DFT results

electron-impact ion-pair formation from gas-phase P(O)H giving PH⁺ and O⁻; PBE0-D3(BJ)//ωB97X-D3(BJ) (remark: not checked against measurements); thermochemical threshold energy at 0 K: 14.46 eV